Calculated properties

Within RPBE//rev-vdW-DF2, the reaction CH3C(C)NH2* → CH2C(C)NH2* + H* on Co(0001) (remark: not checked against measurements) is found to have a surface reaction energy ΔE, each adsorbate in its own cell of 0.23 eV.